Calculated properties

Compound; System; Method; Remark; Gibbs energy change under standard-state conditions at 25 °C [kJ mol⁻¹]
the aqueous conversion of [Y(C6H6O7)(H2O)5]⁺ (square antiprismatic, singlet, ligand bound by 1 alcohol OH and 2 carboxyl O, protonated at carboxyl O and coordinated alcohol O) to [Y(C6H6O7)(H2O)7]⁺ (capped square antiprismatic, singlet, ligand bound by 2 carboxyl O, protonated at alcohol O and carboxyl O); "balanced by liquid water; ligand, in any protonation state: citrate"; ωB97M-V/SMD//B3LYP-D4 with 12 explicit outer waters and a learned potential's vibrations; "not checked against measurements; unsure by about 10 kJ/mol"; 44.0
aqueous conversion of [Au(C2H6NO)(H2O)2]²⁺ (square planar, singlet, ligand bound by 1 alcohol O and 1 amine N) to [Au(C2H7NO)(OH)(H2O)2]²⁺ (square planar, singlet, ligand bound by 1 amine N, protonated at alcohol O); "balanced by liquid water; ligand, in any protonation state: ethanolamine"; PBE0-D3(BJ)/SMD//B3LYP-D4 with no outer waters; not checked against measurements; 7.5
aqueous conversion of [Ce(C2H5O7P2)(H2O)6] (dodecahedral, doublet, ligand bound by 2 phosphoryl O, protonated at alcohol O and phosphoryl O) to [Ce(C2H5O7P2)(H2O)7] (capped square antiprismatic, doublet, ligand bound by 2 phosphoryl O, protonated at alcohol O and phosphoryl O); "balanced by liquid water; ligand, in any protonation state: 1-hydroxyethane-1,1-diphosphonate"; LC-ωPBE-D3(BJ)/SMD//B3LYP-D4 with no outer waters; not checked against measurements; 23.0
aqueous conversion of [As(C4H3O6)(OH)]⁻ (trigonal pyramidal, singlet, ligand bound by 1 alcohol O and 1 carboxyl O, protonated at alcohol O) to [As(C4H3O6)(OH)(H2O)]⁻ (seesaw, singlet, ligand bound by 1 alcohol O and 1 carboxyl O, protonated at alcohol O); "balanced by liquid water; ligand, in any protonation state: L-tartrate"; PBE0-D3(BJ)/SMD//B3LYP-D4 with no outer waters; not checked against measurements; 14.8
aqueous conversion of [Hf(C2H4NO2)(C2H5NO2)(OH)(H2O)3]²⁺ (pentagonal bipyramidal, singlet, ligand bound by 1 amine N and 2 carboxyl O, protonated at amine N) to [Hf(C2H5NO2)2(OH)2(H2O)3]²⁺ (dodecahedral, singlet, ligand bound by 3 carboxyl O, protonated at amine N ×2); "balanced by liquid water; ligand, in any protonation state: glycinate"; ωB97M-V/SMD//B3LYP-D4 with 12 explicit outer waters and a learned potential's vibrations; "not checked against measurements; unsure by about 10 kJ/mol"; 18.0
the aqueous conversion of [Mg(C2H3O2)(OH)(H2O)4] (octahedral, singlet, ligand bound by 1 carboxyl O) to [Mg(C2H3O2)(OH)(H2O)2] (trigonal bipyramidal, singlet, ligand bound by 2 carboxyl O); "balanced by liquid water; ligand, in any protonation state: acetate"; PBE0-D3(BJ)/SMD//B3LYP-D4 with no outer waters; not checked against measurements; 1.4
the aqueous conversion of [WOF2(OH)2]⁻ (trigonal bipyramidal, doublet) to [WOF2(OH)2(H2O)]⁻ (octahedral, doublet); balanced by liquid water; ωB97M-V/SMD//B3LYP-D4 with 12 explicit outer waters and a learned potential's vibrations; "not checked against measurements; unsure by about 10 kJ/mol"; 12.0
aqueous conversion of [TeO(HO2)(OH)2]⁻ (seesaw, singlet, ligand bound by 1 O, protonated at O) to [TeO2(HO2)]⁻ (trigonal pyramidal, singlet, ligand bound by 1 O, protonated at O); "balanced by liquid water; ligand, in any protonation state: peroxide"; PBE0-D3(BJ)/SMD//B3LYP-D4 with no outer waters; not checked against measurements; 8.9
aqueous conversion of [Co(HO2)(H2O2)(O2)(H2O)3] (octahedral, quintet, ligand bound by 2 O and 1 OH, protonated at O ×2 and coordinated O) to [Co(HO2)3(H2O)3] (octahedral, singlet, ligand bound by 3 O, protonated at O ×3); "balanced by liquid water; ligand, in any protonation state: peroxide"; ωB97M-V/SMD//B3LYP-D4 with 12 explicit outer waters and a learned potential's vibrations; "not checked against measurements; unsure by about 10 kJ/mol; a ligand is largely a radical, so the oxidation state is only formal"; 16.0
aqueous conversion of [Bi(NO3)(OH)(H2O)5]⁺ (distorted pentagonal bipyramidal, singlet, ligand bound by 1 O) to [Bi(NO3)(OH)(H2O)4]⁺ (pentagonal pyramidal, singlet, ligand bound by 1 O); "balanced by liquid water; ligand, in any protonation state: nitrate"; PBE0-D3(BJ)/SMD//B3LYP-D4 with no outer waters; not checked against measurements; -11.4
aqueous conversion of [Bi(H3SiO4)2(H2O)3]⁺ (roughly square pyramidal, singlet, ligand bound by 2 O, protonated at O ×6) to [Bi(H3SiO4)2(H2O)4]⁺ (octahedral, singlet, ligand bound by 2 O, protonated at O ×6); "balanced by liquid water; ligand, in any protonation state: silicate"; LC-ωPBE-D3(BJ)/SMD//B3LYP-D4 with no outer waters; not checked against measurements; 15.5
aqueous conversion of [Ce(NO2)(H2O)7]²⁺ (distorted capped square antiprismatic, doublet, ligand bound by 2 O) to [Ce(NO2)(H2O)8]²⁺ (capped square antiprismatic, doublet, ligand bound by 1 O); "balanced by liquid water; ligand, in any protonation state: nitrite"; r2SCAN-D4/SMD//B3LYP-D4 with no outer waters; "not checked against measurements; Ce's f orbital was held fixed, which can move it by several kJ/mol"; 10.0
aqueous conversion of [Ca(NO3)(OH)(H2O)5] (distorted pentagonal bipyramidal, singlet, ligand bound by 1 O) to [Ca(NO3)(OH)(H2O)6] (dodecahedral, singlet, ligand bound by 1 O); "balanced by liquid water; ligand, in any protonation state: nitrate"; ωB97M-V/SMD//B3LYP-D4 with no outer waters; not checked against measurements; 21.0
aqueous conversion of [Ce(C6H4O2)2(OH)(H2O)]²⁻ (roughly trigonal prismatic, doublet, ligand bound by 4 phenolic O) to [Ce(C6H4O2)2(OH)]²⁻ (square pyramidal, doublet, ligand bound by 4 phenolic O); "balanced by liquid water; ligand, in any protonation state: catecholate"; LC-ωPBE-D3(BJ)/SMD//B3LYP-D4 with no outer waters; not checked against measurements; -3.8
the aqueous conversion of [Ce(C3H5O3)(H2O)7]²⁺ (tricapped trigonal prismatic, doublet, ligand bound by 1 alcohol OH and 1 carboxyl O, protonated at coordinated alcohol O) to [Ce(C3H5O3)(H2O)7]²⁺ (square antiprismatic, doublet, ligand bound by 1 carboxyl O, protonated at alcohol O); ligand, in any protonation state: L-lactate; LC-ωPBE-D3(BJ)/SMD//B3LYP-D4 with no outer waters; not checked against measurements; 4.9
aqueous conversion of [Cu(C6H5N3)2(H2O)4]²⁺ (octahedral, doublet, ligand bound by 2 ring N, protonated at ring N ×2) to [Cu(C6H5N3)2(H2O)3]²⁺ (square pyramidal, doublet, ligand bound by 2 ring N, protonated at ring N ×2); "balanced by liquid water; ligand, in any protonation state: benzotriazole"; ωB97M-V/SMD//B3LYP-D4 with no outer waters; not checked against measurements; 2.4
aqueous conversion of [Sb(C2H3O2)2(OH)(H2O)] (seesaw, singlet, ligand bound by 2 carboxyl O) to [Sb(C2H3O2)2(OH)] (seesaw, singlet, ligand bound by 3 carboxyl O); "balanced by liquid water; ligand, in any protonation state: acetate"; LC-ωPBE-D3(BJ)/SMD//B3LYP-D4 with no outer waters; not checked against measurements; -20.4
aqueous conversion of [MnI(H2O)5]⁺ (octahedral, sextet) to [MnI(H2O)4]⁺ (trigonal bipyramidal, sextet); stoichiometry completed with H₂O(l); PBE0-D3(BJ)/SMD//B3LYP-D4 with no outer waters; not checked against measurements; 9.3
aqueous conversion of [Ta(C2O4)2(OH)2(H2O)]⁻ (pentagonal bipyramidal, singlet, ligand bound by 4 carboxyl O) to [Ta(C2O4)2(OH)2]⁻ (octahedral, singlet, ligand bound by 4 carboxyl O); "balanced by liquid water; ligand, in any protonation state: oxalate"; ωB97M-V/SMD//B3LYP-D4 with no outer waters; not checked against measurements; -12.0
aqueous conversion of [Co(C3H4N2)(OH)(H2O)4]²⁺ (octahedral, singlet, ligand bound by 1 ring N, protonated at ring N) to [Co(C3H3N2)(H2O)5]²⁺ (octahedral, quintet, ligand bound by 1 ring N); "balanced by liquid water; ligand, in any protonation state: imidazole"; r2SCAN-D4/SMD//B3LYP-D4 with no outer waters; not checked against measurements; 41.0
the aqueous conversion of [Hf(C2H3O2)(OH)2(H2O)4]⁺ (distorted dodecahedral, singlet, ligand bound by 2 carboxyl O) to [Hf(C2H3O2)(OH)2(H2O)3]⁺ (octahedral, singlet, ligand bound by 1 carboxyl O); "balanced by liquid water; ligand, in any protonation state: acetate"; LC-ωPBE-D3(BJ)/SMD//B3LYP-D4 with no outer waters; not checked against measurements; -14.9
aqueous conversion of [Mn(C3H2O4)2(H2O)2]²⁻ (octahedral, sextet, ligand bound by 4 carboxyl O) to [Mn(C3H2O4)2(H2O)]²⁻ (trigonal bipyramidal, sextet, ligand bound by 4 carboxyl O); "balanced by liquid water; ligand, in any protonation state: malonate"; PBE0-D3(BJ)/SMD//B3LYP-D4 with no outer waters; not checked against measurements; -0.3
aqueous conversion of [ReO3(C3H3O4)(H2O)2] (distorted octahedral, singlet, ligand bound by 1 carboxyl O, protonated at carboxyl O) to [ReO3(C3H3O4)(H2O)] (octahedral, singlet, ligand bound by 2 carboxyl O, protonated at carboxyl O); "balanced by liquid water; ligand, in any protonation state: malonate"; ωB97M-V/SMD//B3LYP-D4 with no outer waters; not checked against measurements; -7.6
the aqueous conversion of [Fe(C2H4NO2)3] (distorted octahedral, sextet, ligand bound by 3 amine N and 3 carboxyl O) to [Fe(C2H4NO2)3] (octahedral, doublet, ligand bound by 3 amine N and 3 carboxyl O); ligand, in any protonation state: glycinate; r2SCAN-D4/SMD//B3LYP-D4 with no outer waters; not checked against measurements; 13.7
aqueous conversion of [Hf(C4H4O4)(OH)2(H2O)2] (octahedral, singlet, ligand bound by 2 carboxyl O) to [Hf(C4H5O4)(OH)3(H2O)2] (octahedral, singlet, ligand bound by 1 carboxyl O, protonated at carboxyl O); "balanced by liquid water; ligand, in any protonation state: succinate"; r2SCAN-D4/SMD//B3LYP-D4 with no outer waters; not checked against measurements; 2.6
aqueous conversion of [Sc(C6H4O2)(OH)(H2O)3] (distorted octahedral, singlet, ligand bound by 2 phenolic O) to [Sc(C6H4O2)(OH)(H2O)4] (pentagonal bipyramidal, singlet, ligand bound by 2 phenolic O); "balanced by liquid water; ligand, in any protonation state: catecholate"; r2SCAN-D4/SMD//B3LYP-D4 with no outer waters; not checked against measurements; 10.9
aqueous conversion of [WF4(H2O)2] (octahedral, triplet) to [WF4(H2O)3] (capped trigonal prismatic, triplet); stoichiometry completed with H₂O(l); PBE0-D3(BJ)/SMD//B3LYP-D4 with no outer waters; not checked against measurements; 46.1
aqueous conversion of [Cd(C2H7O7P2)(H2O)4]⁺ (octahedral, singlet, ligand bound by 1 alcohol OH and 1 phosphoryl O, protonated at coordinated alcohol O and phosphoryl O ×3) to [Cd(C2H7O7P2)(H2O)3]⁺ (octahedral, singlet, ligand bound by 1 alcohol OH and 2 phosphoryl O, protonated at coordinated alcohol O and phosphoryl O ×3); "balanced by liquid water; ligand, in any protonation state: 1-hydroxyethane-1,1-diphosphonate"; r2SCAN-D4/SMD//B3LYP-D4 with no outer waters; not checked against measurements; 0.7
aqueous conversion of [Co(C6H5N3)(OH)(H2O)4]²⁺ (octahedral, singlet, ligand bound by 1 ring N, protonated at ring N) to [Co(C6H4N3)(H2O)5]²⁺ (octahedral, quintet, ligand bound by 1 ring N); "balanced by liquid water; ligand, in any protonation state: benzotriazole"; ωB97M-V/SMD//B3LYP-D4 with 12 explicit outer waters and a learned potential's vibrations; "not checked against measurements; unsure by about 10 kJ/mol"; 33.0